With transition-state theory on rev-vdW-DF2//r2SCAN+rVV10 (no better than guessing on published processes), we obtain for the initial uptake of tricarbonyl(trimethylenemethane)ruthenium after the inhibitor bis(dimethylamino)dimethylsilane (100 Pa; a full layer wherever it stays) on bare Ru(0001) versus hydroxylated monoclinic ZrO2(-111), with 4.5 bridging OH per nm² (precursor at 10 Pa) (remark: this method missed its lab check on sticking probabilities; first steps on ideal surfaces, not a film's selectivity; this approach missed its lab check on selectivity; uptake on Ru(0001) may be too high; uptake on ZrO2 may be too low) a log10 of the ratio of the uptake rate on Ru(0001) to that on ZrO2 at 150 °C of 43.6.